{"formula": "regular Si atom (as a self-trapping site) near the interface of SiO2 on Si3N4", "case": "2.4 Å from interface 1 in a-Si3N4, coordinated by 4 N", "xc": "HISS", "remark": "one site in one model; the same calculation in HSE06 missed its lab check", "disproportionation energy U_eff for 2 D^q → D^(q+1) + D^(q−1), q = -1 [eV]": 0.96}
{"formula": "rutile GeO2", "sg": "P42/mnm", "case": "Rh on Ge's site, in its lowest form at each charge", "xc": "hybrid DFT (HSE06)", "remark": "the supercell may bias an open shell's anisotropy; not checked against measurements", "CTL (+1/0) referenced to the valence band edge, cell volume changed hydrostatically by -1.5% [eV]": 0.687, "CTL (+1/0) referenced to the valence band edge, cell volume changed hydrostatically by +1.5% [eV]": 0.699, "Fermi level above EV at which the stable charge state changes between +1 and 0, with -2% biaxial strain in the (001) plane [eV]": 0.677, "Fermi level above EV at which the stable charge state changes between +1 and 0, with +2% biaxial strain in the (001) plane [eV]": 0.762, "Fermi level above EV at which the stable charge state changes between +1 and 0, at -1% strain under uniaxial stress along [100] [eV]": 0.693, "Fermi level above EV at which the stable charge state changes between +1 and 0, at +1% strain under uniaxial stress along [100] [eV]": 0.704}
{"formula": "the aqueous cleavage of the Si-Si bond of SiF2-Si on an edge of a ten-atom cage cut from silicon and capped with H, as on a (100) face (a cluster model of silicon) by HF2⁻ with NH4⁺", "case": "3 further explicit waters, etchant at 1 mol/L, its parts already together, associative path", "xc": "r2SCAN-D4/SMD//B3LYP-D4", "remark": "this method missed its lab check", "complexation free energy at 25 °C (reactant complex minus separated reactants) [kJ/mol]": 21.5, "first transition-state free energy referenced to the reactants at infinite separation (silicon–fluorine bond formation, 25 °C) [kJ/mol]": 28.2, "free energy of intermediate 1 (adduct) at 25 °C with respect to the separated reactants [kJ/mol]": 7.2, "relative Gibbs energy ΔG of INT2 (bond cleaved, incoming group bound to the central atom, 25 °C, separated reactants as zero) [kJ/mol]": 36.8, "G(TS3) − ΣG(isolated reactants) for Si–O bond making with H transfer at 25 °C [kJ/mol]": 38.6, "ΔG of the product complex vs. separated reactants (25 °C) [kJ/mol]": -110.4}
{"formula": "an As vacancy with added H near the interface of Al2O3 on cation-terminated In0.5Ga0.5As(001)", "case": "4.9 Å into the In0.5Ga0.5As from interface 1, the upper cation-terminated (001) face of In0.5Ga0.5As against Al2O3", "xc": "TASK", "remark": "one site in one model; a metastable level in HSE06; the same calculation in HSE06 missed its lab check", "(+2/+1) charge transition level above the VBM of In0.5Ga0.5As [eV]": 0.25}